Computed values

Q: What does HSE06 on r²SCAN geometries give for an O atom (bonded to 2 In and 2 Zn; 3.03 Å from the defect) at interstitial H (charge +1; as a hydroxyl; nearest metals Zn at 2.6 Å, Ga at 2.6 Å, Zn at 2.7 Å, In at 2.8 Å and In at 3.2 Å) in amorphous InGaZnO4 (cooled at 3 K/ps) (remark: such values missed their lab check; a learned potential made the glass; includes a lasting rearrangement of the glass)?
A: The ¹⁷O quadrupole coupling C_Q (eQV_zz/h) is 1.87 MHz.